Relaxed structures from a DFT study of Ga on Si's site at the perfect screw dislocation in SiC (F-43m)

They can include metastable forms and reference structures, such as a clean host or a free molecule. Learned potentials proposed many of the starting structures, and made any amorphous part.

The defect in the dipole's cell (C288GaSi287, charge -1), relaxed in r2SCAN:
576
Lattice="16.3671 -15.1168 1.5399 15.8743 15.1168 -1.5401 0 0 12.3218" pbc="T T T"
Si 23.153 7.872 -0.744
C 10.641 7.189 -0.568
C 21.36 7.276 -0.589
Si 10.643 5.307 -0.518
Si 12.423 7.831 -0.463
Si 19.551 10.425 -0.459
C 14.236 4.707 -0.382
C 19.581 4.759 -0.439
Si 16.012 5.356 -0.377
C 16.001 7.243 -0.41
Si 17.78 7.891 -0.439
C 12.421 9.712 -0.434
C 17.771 9.779 -0.397
Si 14.192 10.367 -0.364
Si 14.264 2.821 -0.273
C 14.175 12.25 -0.252
Si 15.934 12.91 -0.22
C 10.923 -0.391 0.049
Si 31.333 0.304 0.022
C 15.881 14.796 -0.025
Si 4.421 0.37 0.07
C 19.767 -2.812 0.307
Si 10.877 -2.28 0.297
C 4.374 2.249 0.299
Si 21.544 -2.157 0.357
Si 27.667 2.793 0.353
C 9.127 -2.989 0.525
C 25.891 2.236 0.491
Si 6.146 2.87 0.504
Si 9.094 -4.817 0.604
C 6.143 4.755 0.583
C 23.401 -5.345 0.664
Si 24.065 5.351 0.704
C 24.063 7.24 0.744
C 7.284 -5.359 0.844
Si 7.938 5.342 0.815
C 7.943 7.229 0.77
Si 25.187 -4.729 0.904
C 22.26 4.786 0.923
Si 9.737 7.832 0.926
C 25.167 -2.806 0.978
Si 22.263 2.92 0.996
Si 20.464 7.906 0.988
C 20.461 9.798 1.036
Si 5.421 -2.136 1.146
C 8.271 -0.46 1.122
C 9.805 2.145 1.075
C 11.553 4.683 1.067
Si 13.332 5.326 1.133
Si 18.687 5.382 1.11
C 13.323 7.211 1.095
C 18.68 7.27 1.084
Si 15.101 7.86 1.131
Si 11.522 10.342 1.093
C 3.651 -2.799 1.202
Si 26.96 -2.228 1.226
C 20.492 2.252 1.212
Si 11.576 2.796 1.178
C 16.91 4.736 1.172
C 15.092 9.745 1.168
Si 16.865 10.397 1.17
C 15.165 2.193 1.305
Si 16.933 2.848 1.279
C 16.839 12.283 1.284
Si 20.487 0.359 1.445
C 18.748 -0.293 1.533
Si 9.948 0.267 1.462
Si 15.226 0.307 1.509
C 13.473 -0.35 1.556
C 26.905 -0.391 1.554
C 5.319 -0.255 1.577
Si 1.75 0.339 1.551
Si 28.652 0.275 1.567
Si 13.519 -2.236 1.747
C 15.409 -12.923 1.754
Si 17.172 -12.268 1.775
C 17.082 -2.833 1.766
Si 18.85 -2.175 1.78
C 28.606 2.166 1.825
Si 3.473 2.876 1.842
C 17.154 -10.38 1.881
Si 13.574 -9.789 1.922
Si 18.929 -9.734 1.941
Si 15.346 -7.256 1.921
C 15.336 -5.368 1.883
Si 17.111 -4.719 1.881
C 11.755 -2.887 1.853
C 11.801 -10.422 1.992
C 13.57 -7.899 1.958
C 18.925 -7.846 1.967
C 20.706 -5.317 2.014
Si 11.764 -4.772 1.96
C 22.506 -2.792 2.044
Si 8.181 -2.248 2.011
Si 9.984 -7.283 2.126
Si 20.708 -7.206 2.063
C 9.985 -5.403 2.124
Si 22.499 -4.691 2.141
Si 6.998 0.446 2.107
C 7.053 2.309 2.097
Si 24.993 2.828 2.105
C 24.974 4.72 2.185
Si 23.156 7.882 2.338
Si 6.377 -4.694 2.446
C 8.858 4.697 2.429
C 26.107 -5.407 2.463
C 6.386 -2.792 2.54
Si 23.131 0.445 2.464
C 23.178 2.312 2.492
Si 8.859 2.806 2.494
Si 21.365 5.393 2.503
C 10.637 7.205 2.513
C 21.363 7.279 2.495
Si 24.307 -2.238 2.569
C 19.583 4.762 2.643
Si 10.645 5.317 2.562
Si 12.422 7.834 2.617
Si 17.779 7.888 2.642
C 12.416 9.716 2.648
Si 19.549 10.42 2.621
C 27.884 -2.903 2.743
Si 19.599 2.876 2.748
C 14.232 4.701 2.698
Si 16.01 5.353 2.703
C 16 7.24 2.67
C 17.77 9.775 2.683
Si 14.19 10.368 2.717
Si 2.728 -2.175 2.809
Si 29.641 -2.236 2.847
C 12.481 2.16 2.781
C 17.83 2.226 2.84
Si 14.257 2.814 2.808
C 14.169 12.252 2.831
Si 15.932 12.911 2.863
C 29.611 -0.351 3.049
C 21.442 -0.254 3.008
Si 12.535 0.279 3.045
Si 17.873 0.339 3.039
C 10.731 -0.375 3.134
C 2.632 -0.292 3.058
C 16.125 -0.321 3.077
Si 26.085 0.261 3.138
Si 31.35 0.306 3.089
Si 4.365 0.36 3.142
C 15.875 14.797 3.063
C 18.076 -12.891 3.292
Si 14.497 -12.302 3.329
C 14.419 -2.864 3.303
Si 16.183 -2.206 3.271
C 14.48 -10.41 3.437
Si 16.253 -9.762 3.43
C 18.016 -5.337 3.448
Si 14.439 -4.75 3.415
C 19.771 -2.798 3.386
Si 10.834 -2.251 3.377
Si 21.546 -2.133 3.439
C 4.372 2.251 3.38
Si 27.694 2.794 3.425
C 19.828 -10.357 3.489
C 16.246 -7.872 3.462
Si 12.67 -7.282 3.516
Si 18.025 -7.226 3.49
C 12.666 -5.397 3.486
Si 19.798 -4.69 3.508
C 24.395 -0.457 3.466
C 25.923 2.15 3.536
Si 10.892 -9.8 3.577
Si 21.607 -9.725 3.628
C 10.89 -7.916 3.622
C 21.607 -7.845 3.636
C 9.046 -2.817 3.601
Si 6.135 2.925 3.595
C 23.406 -5.362 3.745
Si 9.065 -4.741 3.682
C 6.138 4.784 3.67
Si 23.4 -7.244 3.794
Si 24.059 5.349 3.782
C 24.06 7.239 3.825
C 7.279 -5.341 3.926
Si 7.941 5.347 3.897
C 7.944 7.232 3.853
Si 25.218 -4.814 3.982
C 22.264 4.759 4.01
Si 9.738 7.83 4.025
C 25.251 -2.988 4.058
Si 22.273 2.868 4.081
C 11.546 4.673 4.147
Si 20.46 7.905 4.07
C 20.453 9.792 4.118
Si 5.423 -2.157 4.224
C 9.785 2.117 4.178
Si 13.33 5.32 4.213
Si 18.685 5.381 4.191
C 13.323 7.206 4.173
C 18.677 7.268 4.165
Si 15.101 7.858 4.21
C 15.093 9.744 4.246
Si 11.519 10.338 4.182
Si 16.868 10.398 4.249
C 3.651 -2.81 4.281
Si 27.003 -2.278 4.291
C 20.494 2.25 4.291
Si 11.566 2.781 4.265
C 16.908 4.736 4.253
C 15.164 2.193 4.382
Si 16.931 2.849 4.358
C 16.844 12.285 4.362
Si 20.545 0.368 4.515
C 13.47 -0.353 4.605
C 27.046 -0.392 4.563
C 5.261 -0.29 4.634
C 18.779 -0.285 4.606
Si 1.752 0.339 4.644
Si 15.221 0.306 4.571
Si 28.74 0.276 4.637
Si 6.98 0.418 4.623
Si 9.901 0.242 4.721
C 15.414 -12.922 4.832
C 17.086 -2.83 4.849
Si 13.514 -2.239 4.816
Si 17.176 -12.268 4.854
C 11.75 -2.893 4.91
Si 18.855 -2.169 4.862
C 28.621 2.163 4.901
Si 3.473 2.876 4.926
C 17.156 -10.38 4.961
Si 13.576 -9.79 5.003
Si 18.93 -9.735 5.022
C 13.569 -7.901 5.041
C 18.924 -7.849 5.047
Si 15.346 -7.256 5.003
C 15.337 -5.368 4.966
Si 11.762 -4.776 5.028
Si 17.113 -4.718 4.963
C 11.799 -10.429 5.074
Si 20.706 -7.214 5.142
C 20.7 -5.328 5.092
C 22.488 -2.823 5.103
C 24.382 -0.468 5.141
Si 9.981 -7.286 5.189
C 9.982 -5.405 5.174
Si 22.489 -4.709 5.214
C 7.043 2.241 5.155
Si 24.964 2.796 5.185
Si 8.174 -2.3 5.269
C 24.968 4.697 5.253
Si 23.153 7.873 5.418
Si 6.367 -4.708 5.536
Si 24.298 -2.299 5.475
C 8.849 4.689 5.508
C 26.105 -5.41 5.575
C 6.367 -2.819 5.643
C 8.264 -0.47 5.608
C 23.161 2.245 5.595
Si 8.839 2.798 5.573
Si 10.643 5.305 5.642
Si 21.361 5.395 5.574
C 10.642 7.186 5.592
C 21.359 7.276 5.572
C 19.581 4.759 5.722
Si 12.424 7.827 5.696
Si 17.78 7.89 5.723
C 12.423 9.707 5.724
Si 19.551 10.425 5.703
C 27.876 -2.9 5.839
Si 19.597 2.873 5.826
C 14.236 4.706 5.78
Si 16.011 5.356 5.784
C 16.001 7.243 5.752
C 17.771 9.779 5.765
Si 14.194 10.363 5.796
Si 2.734 -2.17 5.888
Si 29.637 -2.241 5.937
C 12.499 2.164 5.863
C 17.827 2.225 5.919
Si 14.264 2.821 5.888
C 14.178 12.247 5.908
Si 15.937 12.909 5.94
Si 26.024 0.239 6.036
C 2.665 -0.286 6.143
C 21.374 -0.293 6.109
Si 12.617 0.279 6.123
Si 17.87 0.338 6.108
Si 23.096 0.421 6.122
C 15.888 14.794 6.135
C 10.923 -0.391 6.21
C 29.598 -0.357 6.153
C 16.112 -0.32 6.152
Si 31.343 0.304 6.184
Si 4.424 0.37 6.23
Si 16.176 -2.206 6.349
C 18.075 -12.891 6.375
Si 14.508 -12.298 6.41
C 14.409 -2.861 6.383
C 14.482 -10.41 6.517
Si 16.255 -9.762 6.511
C 16.246 -7.874 6.542
C 18.015 -5.341 6.528
Si 14.434 -4.749 6.495
C 19.768 -2.811 6.467
Si 10.877 -2.28 6.458
Si 21.544 -2.159 6.522
C 4.374 2.249 6.46
Si 27.683 2.777 6.496
C 19.828 -10.356 6.571
Si 12.664 -7.282 6.597
Si 18.024 -7.228 6.57
C 12.657 -5.393 6.566
Si 19.795 -4.698 6.589
C 25.902 2.118 6.588
Si 10.885 -9.805 6.656
Si 21.606 -9.719 6.719
C 10.88 -7.911 6.702
C 21.608 -7.838 6.721
C 9.127 -2.988 6.687
Si 6.146 2.869 6.665
C 6.143 4.754 6.744
C 23.4 -5.348 6.825
Si 9.094 -4.817 6.765
Si 23.402 -7.238 6.877
Si 24.063 5.344 6.862
C 7.942 7.226 6.931
C 24.063 7.234 6.905
C 7.283 -5.359 7.006
Si 7.937 5.34 6.976
Si 25.187 -4.744 7.066
C 25.168 -2.826 7.138
C 22.258 4.785 7.083
Si 9.737 7.828 7.087
Si 20.463 7.906 7.15
C 9.805 2.145 7.236
Si 22.26 2.923 7.156
C 11.552 4.683 7.228
C 18.68 7.27 7.246
C 20.46 9.799 7.197
Si 11.52 10.338 7.247
Si 5.421 -2.135 7.307
C 8.271 -0.46 7.284
Si 11.576 2.796 7.339
C 16.909 4.736 7.333
Si 13.332 5.326 7.294
Si 18.686 5.382 7.271
C 13.323 7.211 7.257
Si 15.1 7.86 7.293
C 15.091 9.745 7.33
Si 16.864 10.397 7.331
C 3.651 -2.799 7.364
Si 26.958 -2.254 7.37
C 20.492 2.249 7.371
Si 16.932 2.848 7.441
C 16.838 12.282 7.446
C 15.164 2.193 7.466
C 26.849 -0.381 7.609
Si 9.948 0.267 7.624
Si 20.485 0.356 7.605
C 13.472 -0.351 7.717
C 5.319 -0.255 7.739
C 18.747 -0.294 7.69
Si 1.754 0.338 7.712
Si 15.225 0.307 7.67
Si 28.652 0.273 7.714
C 15.411 -12.924 7.916
Si 17.174 -12.268 7.937
C 17.081 -2.835 7.926
Si 13.518 -2.236 7.908
Si 18.849 -2.177 7.941
C 17.154 -10.381 8.042
C 15.334 -5.371 8.044
Si 17.11 -4.721 8.041
C 11.754 -2.888 8.014
C 28.598 2.158 7.981
Si 3.473 2.875 8.004
C 11.791 -10.442 8.15
Si 13.572 -9.797 8.082
Si 18.928 -9.735 8.103
C 13.565 -7.907 8.119
C 18.924 -7.848 8.128
Si 15.344 -7.259 8.082
Si 11.763 -4.773 8.121
Si 20.707 -7.208 8.224
C 20.703 -5.321 8.175
C 22.501 -2.8 8.201
Si 8.18 -2.248 8.173
Si 9.983 -7.287 8.287
C 9.984 -5.406 8.285
Si 22.496 -4.697 8.302
Si 6.998 0.446 8.268
C 7.053 2.309 8.259
Si 24.982 2.798 8.276
C 24.978 4.695 8.331
Si 23.155 7.881 8.497
C 26.106 -5.415 8.624
Si 6.376 -4.693 8.608
Si 23.112 0.443 8.616
C 8.858 4.697 8.59
C 6.385 -2.791 8.702
Si 24.301 -2.253 8.722
C 23.171 2.308 8.654
Si 8.859 2.806 8.655
Si 10.645 5.317 8.723
Si 21.364 5.393 8.665
C 10.637 7.205 8.675
C 21.362 7.278 8.656
C 19.582 4.76 8.803
C 16 7.24 8.832
Si 12.42 7.838 8.779
Si 17.778 7.888 8.803
C 12.412 9.721 8.808
C 17.77 9.775 8.844
Si 19.549 10.42 8.783
C 27.882 -2.908 8.886
C 12.481 2.16 8.942
Si 19.599 2.874 8.91
C 14.232 4.702 8.86
Si 16.009 5.353 8.865
Si 14.187 10.37 8.878
Si 2.727 -2.176 8.97
Si 29.639 -2.237 9.002
C 17.83 2.225 9
Si 14.256 2.814 8.97
C 14.164 12.254 8.991
Si 15.927 12.912 9.024
C 29.609 -0.353 9.192
C 2.632 -0.293 9.22
C 16.125 -0.322 9.237
C 21.433 -0.259 9.167
Si 12.535 0.279 9.206
Si 17.873 0.338 9.199
Si 31.347 0.305 9.242
C 15.868 14.797 9.221
C 10.731 -0.375 9.295
Si 26.068 0.248 9.292
Si 4.365 0.36 9.304
Si 16.182 -2.208 9.432
C 18.076 -12.892 9.454
Si 14.496 -12.306 9.491
C 14.419 -2.866 9.464
C 19.767 -2.802 9.546
Si 10.834 -2.251 9.538
C 4.372 2.251 9.542
C 14.475 -10.414 9.598
Si 16.251 -9.765 9.591
C 16.243 -7.876 9.623
C 12.665 -5.4 9.646
C 18.013 -5.34 9.608
Si 14.438 -4.752 9.576
Si 21.544 -2.141 9.602
C 24.373 -0.477 9.583
Si 27.687 2.786 9.593
C 19.827 -10.358 9.65
Si 10.891 -9.811 9.738
Si 12.668 -7.287 9.677
Si 18.022 -7.228 9.651
Si 19.795 -4.694 9.669
C 25.919 2.138 9.7
Si 21.606 -9.727 9.789
C 10.888 -7.925 9.782
C 21.606 -7.848 9.797
Si 9.064 -4.742 9.842
C 9.046 -2.818 9.762
Si 6.135 2.924 9.756
C 6.138 4.784 9.832
C 23.402 -5.368 9.905
Si 24.058 5.344 9.94
Si 23.398 -7.247 9.955
C 7.943 7.232 10.015
C 24.06 7.236 9.979
C 7.279 -5.342 10.085
Si 25.214 -4.818 10.142
Si 7.941 5.348 10.059
C 25.246 -2.998 10.209
Si 22.273 2.867 10.249
C 22.262 4.757 10.169
Si 9.737 7.833 10.187
Si 20.46 7.905 10.231
C 9.785 2.117 10.339
C 11.546 4.674 10.308
C 13.321 7.209 10.334
C 18.678 7.268 10.326
C 20.453 9.791 10.279
Si 11.515 10.347 10.347
C 3.65 -2.81 10.442
Si 27.005 -2.285 10.437
Si 5.423 -2.157 10.385
Si 11.566 2.781 10.426
C 16.908 4.735 10.414
Si 13.329 5.322 10.374
Si 18.685 5.381 10.352
Si 15.1 7.86 10.372
C 15.091 9.746 10.407
Si 16.866 10.399 10.41
C 15.164 2.193 10.543
C 20.494 2.249 10.451
Si 16.932 2.848 10.519
C 16.841 12.286 10.523
C 27.074 -0.445 10.623
Si 15.222 0.305 10.732
Si 20.543 0.366 10.679
C 13.471 -0.354 10.765
C 5.26 -0.29 10.796
C 18.777 -0.287 10.766
Si 1.747 0.338 10.804
Si 28.719 0.264 10.788
Si 6.979 0.418 10.784
Si 9.901 0.242 10.881
C 15.408 -12.925 10.993
Si 17.172 -12.27 11.015
C 17.085 -2.831 11.01
Si 13.514 -2.239 10.976
Si 18.854 -2.171 11.023
C 17.153 -10.383 11.122
C 15.336 -5.369 11.127
Si 17.112 -4.719 11.124
C 11.75 -2.894 11.071
C 28.607 2.158 11.067
Si 3.472 2.875 11.087
C 11.795 -10.435 11.236
Si 13.572 -9.794 11.166
Si 18.927 -9.737 11.182
C 13.567 -7.903 11.202
C 18.921 -7.853 11.208
Si 15.344 -7.258 11.164
Si 11.761 -4.777 11.189
C 24.289 -0.503 11.207
Si 9.981 -7.288 11.349
Si 20.703 -7.218 11.302
C 9.981 -5.406 11.334
C 20.694 -5.336 11.252
C 22.473 -2.841 11.262
C 7.043 2.241 11.317
Si 22.482 -4.715 11.374
Si 8.174 -2.3 11.43
Si 24.965 2.803 11.379
C 24.963 4.71 11.409
Si 24.286 -2.294 11.618
C 26.103 -5.407 11.737
Si 6.367 -4.708 11.696
Si 8.839 2.798 11.734
C 8.85 4.69 11.669
Si 21.363 5.394 11.736
C 6.367 -2.82 11.804
C 8.264 -0.47 11.769
C 23.159 2.245 11.758
C 27.869 -2.894 12.005
Si 2.732 -2.17 12.049
C 12.499 2.164 12.023
Si 19.598 2.873 11.988
Si 29.629 -2.236 12.099
C 17.828 2.225 12.08
Ga 25.993 0.242 12.21
Si 23.102 0.407 12.249
C 29.588 -0.355 12.313
C 2.662 -0.286 12.304
C 16.112 -0.32 12.314
C 21.366 -0.289 12.275
Si 12.618 0.279 12.284
Si 17.871 0.338 12.27
C 18.073 -12.891 12.536
C 14.41 -2.86 12.544
Si 16.177 -2.206 12.51
Si 14.495 -12.303 12.574
C 14.48 -10.411 12.679
C 19.827 -10.356 12.732
Si 16.252 -9.764 12.671
C 16.245 -7.875 12.703
Si 18.023 -7.229 12.731
C 12.657 -5.392 12.727
C 18.014 -5.342 12.689
Si 14.434 -4.748 12.656
Si 19.794 -4.698 12.749
Si 10.884 -9.803 12.821
Si 12.664 -7.28 12.759
Si 21.606 -9.718 12.88
C 10.88 -7.907 12.862
C 21.608 -7.837 12.882
Si 23.403 -7.234 13.038
